Calculated properties

When tetragonal LiHfON [I41md] is calculated with DFT (r2SCAN), the net spin moment is 0.00 μB per atom.
When orthorhombic Mg2SnGeN4 [Pmn21] is calculated with DFT (r2SCAN), the net spin moment is 0.00 μB per atom.
When GdCuO3 [R-3c] is calculated with r2SCAN+U, the net spin moment is 0.00 μB per atom.
We ran DFT (r2SCAN) on Ba2Cd3Sn [Fmmm] and found that its net spin moment is 0.00 μB per atom.